{"formula": "TiCu", "sg": "P4/nmm", "xc": "PBEsol", "bulk modulus B0 [GPa]": 133}
{"formula": "NbCoAs", "sg": "Pnma", "xc": "r2SCAN", "bulk modulus B0 [GPa]": 213}
{"formula": "Ag2FeI4", "sg": "I-42m", "xc": "r2SCAN", "bulk modulus B0 [GPa]": 14}
{"formula": "Li2MgGeS4", "sg": "I-4", "xc": "r2SCAN", "bulk modulus B0 [GPa]": 42}
{"formula": "ZnGaSnSb3", "sg": "C2221", "xc": "r2SCAN+rVV10", "bulk modulus B0 [GPa]": 52}
{"formula": "Li3CuO3", "sg": "P42/mnm", "xc": "r2SCAN+U", "bulk modulus B0 [GPa]": 86}
{"formula": "Ba6Rh2Au", "sg": "P-31m", "xc": "r2SCAN", "bulk modulus B0 [GPa]": 20}
{"formula": "InWO4", "sg": "P2/c", "xc": "r2SCAN", "bulk modulus B0 [GPa]": 144}
{"formula": "ScNi5", "sg": "P6/mmm", "xc": "r2SCAN", "bulk modulus B0 [GPa]": 177}
{"formula": "LaHgPb", "sg": "P63/mmc", "xc": "r2SCAN", "bulk modulus B0 [GPa]": 55}
{"formula": "BaPt2In5", "sg": "Immm", "xc": "r2SCAN", "bulk modulus B0 [GPa]": 68}
{"formula": "SmZrSn", "sg": "P4/nmm", "xc": "r2SCAN", "bulk modulus B0 [GPa]": 74}
{"formula": "CaPtGa", "sg": "Pnma", "xc": "r2SCAN", "bulk modulus B0 [GPa]": 92}
{"formula": "NaTe2IO8", "sg": "C2/c", "xc": "r2SCAN", "bulk modulus B0 [GPa]": 54}
{"formula": "Ag3Bi4O12", "sg": "Im-3", "xc": "r2SCAN+rVV10", "bulk modulus B0 [GPa]": 133}
{"formula": "monoclinic wolframite-type CuWO4", "sg": "P2/c", "xc": "r2SCAN+U", "bulk modulus B0 [GPa]": 151, "expt.": "CuWO4 (P-1): bulk modulus 139 GPa"}